DFT results

With SevenNet-l3i5 (machine-learned potential), we obtain for Ba2HgBi2 (space group Ibam) a bulk modulus B0 of 24 GPa. With PBEsol, we obtain for cubic TiAg (space group No. 221) a bulk modulus B0 of 126 GPa. Calculations on tetragonal Mn3PtN (space group No. 115) with r²SCAN yield a bulk modulus B0 of 139 GPa. Calculations on ScMn2Zn4 (space group I4/mmm) with MACE-MPA-0 (machine-learned potential) (remark: not the ground state) yield a bulk modulus B0 of 64 GPa. Calculations on Cu4Co3IrTe8 (space group R-3m) with PBEsol yield a bulk modulus B0 of 71 GPa. Calculations on orthorhombic TiSn2 (space group No. 70) (in the unit cell of MoSn2) with PET-OMat-S (machine-learned potential) yield a bulk modulus B0 of 88 GPa. With PBEsol, we obtain for Se (space group Pm-3m) (at 1.5 GPa) a bulk modulus B0 of 89 GPa. Experiment gives Se (phase not stated) at ambient pressure a bulk modulus of 9.1 GPa (298 K, isothermal). With MACE-MPA-0 (machine-learned potential), we obtain for orthorhombic TaWMo4CoIr (space group No. 25) a bulk modulus B0 of 264 GPa. With PET-OMat-S (machine-learned potential), we obtain for Li3Y3AgCuZn (space group P-6) a bulk modulus B0 of 42 GPa. With PET-OMAD-S+D3(BJ) (machine-learned potential), we obtain for hexagonal SrAl2P2 (space group No. 194) a bulk modulus B0 of 70 GPa. With PET-OMat-S (machine-learned potential), we obtain for rhombohedral Hf2MnRu3 (space group No. 166) a bulk modulus B0 of 193 GPa. Calculations on Sc2GaAl3 (space group R-3m) with PET-MAD-S 1.6 (machine-learned potential) yield a bulk modulus B0 of 98 GPa. With PET-OMat-S (machine-learned potential), we obtain for TaCo2 (space group I4/mmm) (remark: doubtful: the cell is unstable against strain in DFT) a bulk modulus B0 of 205 GPa. Calculations on orthorhombic InBPAs (space group No. 31) with PBEsol yield a bulk modulus B0 of 90 GPa. Calculations on tetragonal Cr2Pt3 (space group No. 139) with SevenNet-l3i5 (machine-learned potential) yield a bulk modulus B0 of 180 GPa. With PET-OMat-S (machine-learned potential), we obtain for monoclinic La4GeAsSe2 (space group No. 10) a bulk modulus B0 of 62 GPa. Calculations on monoclinic Pb3Zn3SeTe5 (space group No. 8) with MACE-MPA-0 (machine-learned potential) (remark: doubtful: it relaxed to a cell whose proportions differ from the given one's by over 8%) yield a bulk modulus B0 of 11 GPa. Calculations on rhombohedral BiAt3 (space group No. 148) with r2SCAN+D3(BJ) yield a bulk modulus B0 of 12 GPa. With r2SCAN+rVV10, we obtain for trigonal VWMoSe6 (space group No. 156) a bulk modulus B0 of 48 GPa. With PBEsol, we obtain for tetragonal Mn2Ru3Pt2Ni3 (space group No. 123) a bulk modulus B0 of 190 GPa. Calculations on Na2HgSnSe4 (space group I-42m) with PBEsol yield a bulk modulus B0 of 27 GPa. Calculations on hexagonal Mg2Y2O5 (space group No. 194) (in the unit cell of Mg2Sc2O5) with MACE-MPA-0 (machine-learned potential) yield a bulk modulus B0 of 213 GPa. Calculations on Cu (space group Fm-3m) with CHGNet 0.3.0 (machine-learned potential) yield a bulk modulus B0 of 171 GPa. Measurements on it find a bulk modulus of 142 GPa (0 K). Calculations on tetragonal CsMg4SbBi2 (space group No. 123) with PBEsol yield a bulk modulus B0 of 22 GPa.